According to r2SCAN, TlIn3S4 (space group I-42m) (remark: doubtful: the cell and its end members may not have kept one structure) has an energy of mixing from TlS and InS in the I4/mcm structure of 118.0 meV/atom.